Calculated properties

r²SCAN+rVV10 predicts that the reaction Hf(NMe2)4 → Hf(NMe2)3* + NMe2* (Hf(NMe2)4 = tetrakis(dimethylamido)hafnium) at a full inhibitor layer of aniline (bound by aniline → C6H6N* + ½ H2; 3.9 per nm²), less one molecule per cell, on bare Cu(100) (1.01 nm² cell) has a transition-state Hf–N distance (reacting atoms) of 3.20 angstrom, a transition-state Hf–Cu distance (reacting atoms) of 3.54 angstrom and a transition-state N–Cu distance (reacting atoms) of 2.33 angstrom. r²SCAN+rVV10 gives the reaction N-H* + HfCl4 → N-HfCl3* + HCl at a full inhibitor layer of pinacolborane (bound by HBpin + H* → BC6H12O2* + H2; 1.7 per nm²) on a-Si3N4 surface bearing 4.3 NH2 groups and 4.3 NH groups per nm² (slab cell with a surface area of 1.16 nm²) (remark: an unconfirmed saddle; one patch of a glass that a learned potential made; the slab has a lower form) a transition-state Hf–N distance (reacting atoms) of 2.09 angstrom, a d_short(N-H) of the reacting pairs at the TS of 1.47 angstrom, a transition-state N-H distance of the reacting pairs, longer of the two of 4.25 angstrom, a transition-state Hf–Cl distance (reacting atoms) of 3.75 angstrom and a transition-state H–Cl distance (reacting atoms) of 1.44 angstrom. r²SCAN+rVV10 gives the reaction [C6H6N]* + Hf(MeCp)2Me2 → Me* + [C6H6N]Hf(MeCp)2Me* (Hf(MeCp)2Me2 = dimethylbis(methylcyclopentadienyl)hafnium) at a full inhibitor layer of aniline (bound by aniline → C6H6N* + ½ H2; 2.7 per nm²) on bare W(110) (1.48 nm² cell) a transition-state Hf–N distance (reacting atoms) of 2.99 angstrom, a transition-state Hf–C distance (reacting atoms) of 4.42 angstrom, a transition-state C–W distance (reacting atoms) of 3.12 angstrom and a transition-state N–W distance (reacting atoms) of 3.48 angstrom. r²SCAN+rVV10 predicts that the reaction HfCp(NMe2)3 → Hf(C5H5)(NMe2)2* + NMe2* (HfCp(NMe2)3 = (cyclopentadienyl)tris(dimethylamido)hafnium) at a full inhibitor layer of benzenethiol (bound by PhSH → C6H5S* + ½ H2; 1.9 per nm²) on bare Ru(0001) slab (slab cell with a surface area of 1.57 nm²) (remark: the inhibitors move aside, over an unknown barrier) has a transition-state Hf–N distance (reacting atoms) of 3.36 angstrom and a transition-state N–Ru distance (reacting atoms) of 2.13 angstrom.